formula  case  method  remark  lg(k_des/s⁻¹), molecular desorption, T = 250 °C  lg(k_des/s⁻¹), molecular desorption, T = 400 °C  lg(k_des/s⁻¹), molecular desorption, T = 550 °C
OH-terminated amorphous SiO2 (4.1 OH nm⁻²)  WF6 adsorbed on a full inhibitor layer of bis(dimethylamino)dimethylsilane (bound by SiMe2(NMe2)2 + H* → SiC4H12N* + C2H7N; 2.1 per nm²), less one molecule per cell,, surface cell area 1.45 nm²  transition-state theory on optB88-vdW//r2SCAN+rVV10  not checked against measurements; one patch of a glass that a learned potential made; the reference layer relaxed to a lower form; the slab has a lower form; with estimated vibrations  11.2  12.2  12.8